We ran B2GP-PLYP-D3(BJ)//ωB97X-D3(BJ) on BF(OH2) → BF + H2O (gas phase) (remark: not checked against measurements; the neutral has a lower form) and found that its ΔE_diss(0 K) is 0.04 eV.

We ran CCSD(T)//ωB97X-D3(BJ) on the gas-phase dissociation ReO2(OMe) → ReO2 + OCH3 (remark: not checked against measurements; some of this molecule's thresholds have a large triples correction) and found that its ΔE_diss(0 K) is 4.89 eV.

We ran ωB97M-V//ωB97X-D3(BJ) on Pt(CO)2(PF3) → Pt(CO)2 + PF3 (gas phase) (remark: not checked against measurements) and found that its ΔE_diss(0 K) is 1.05 eV.

We ran B2GP-PLYP-D3(BJ)//ωB97X-D3(BJ) on the gas-phase atomization of ReO to Re + O (remark: not checked against measurements; a ground state's spin is unsure; lacks the spin-orbit correction) and found that its ΔE_diss(0 K) is 5.08 eV.

When the gas-phase dissociation Al(C5Me5) → Al + C5Me5 is calculated with B2GP-PLYP-D3(BJ)//ωB97X-D3(BJ) (remark: not checked against measurements), the ΔE_diss(0 K) is 3.85 eV.

When the gas-phase dissociation WF5(OEt) → WF4(OEt) + F is calculated with B2GP-PLYP-D3(BJ)//ωB97X-D3(BJ) (remark: not checked against measurements), the ΔE_diss(0 K) is 5.03 eV.

We ran PBE0-D3(BJ)//ωB97X-D3(BJ) on the gas-phase dissociation Al(iBu) → Al + iBu (remark: not checked against measurements) and found that its ΔE_diss(0 K) is 2.69 eV.

When Mo(CO)4(NH3) → Mo(CO)3(NH3) + CO (gas phase) is calculated with ωB97M-V//ωB97X-D3(BJ) (remark: not checked against measurements), the ΔE_diss(0 K) is 1.44 eV.

We ran r²SCAN-D4//ωB97X-D3(BJ) on the PHI + H channel of gas-phase PH2I dissociation (remark: not checked against measurements) and found that its ΔE_diss(0 K) is 3.10 eV.

We ran PBE0-D3(BJ)//ωB97X-D3(BJ) on the gas-phase dissociation SiH2(OtBu) → SiH2 + OtBu (remark: not checked against measurements) and found that its ΔE_diss(0 K) is 3.80 eV.

When the gas-phase dissociation Ti(NMe2)(OH) → Ti(NMe2) + OH is calculated with B2GP-PLYP-D3(BJ)//ωB97X-D3(BJ) (remark: not checked against measurements; a ground state's spin is unsure), the ΔE_diss(0 K) is 5.31 eV.

We ran PBE0-D3(BJ)//ωB97X-D3(BJ) on SiH(NH2)3 → SiH(NH2)2 + NH2 (gas phase) (remark: not checked against measurements) and found that its ΔE_diss(0 K) is 4.53 eV.

We ran PBE0-D3(BJ)//ωB97X-D3(BJ) on the Mn(CO)2 + I channel of gas-phase MnI(CO)2 dissociation (remark: not checked against measurements) and found that its ΔE_diss(0 K) is 2.95 eV.

We ran PBE0-D3(BJ)//ωB97X-D3(BJ) on the ZnCl + I channel of gas-phase ZnClI dissociation (remark: not checked against measurements) and found that its ΔE_diss(0 K) is 3.24 eV.

When the gas-phase dissociation W(CO)5(CNMe) → W(CO)5 + CNMe (CNMe: methyl isocyanide) is calculated with B2GP-PLYP-D3(BJ)//ωB97X-D3(BJ) (remark: not checked against measurements), the ΔE_diss(0 K) is 2.33 eV.

When the SnO + H channel of gas-phase Sn(O)H dissociation is calculated with PBE0-D3(BJ)//ωB97X-D3(BJ) (remark: not checked against measurements), the ΔE_diss(0 K) is 0.88 eV.